DFT results

crystal	case	functional	remark	average cation Bader charge in cation layer 7 (counted from the positive polar surface) [e]	average cation Bader charge in cation layer 8 (counted from the positive polar surface) [e]	average cation Bader charge in cation layer 9 (counted from the positive polar surface) [e]	average cation Bader charge in cation layer 10 (counted from the positive polar surface) [e]	average cation Bader charge in cation layer 11 (counted from the positive polar surface) [e]	average cation Bader charge in cation layer 12 (counted from the positive polar surface) [e]
unsupported 12-cation-layer (011) slab cleaved from ferroelectric o-Hf₀.₅Zr₀.₅O₂ (Pca21)	clean slab, c as the polar axis, Hf layers alternating with Zr layers	r²SCAN+rVV10	not checked against measurements; it may have no barrier to the lower form; only metastable	2.67	2.67	2.67	2.67	2.65	2.61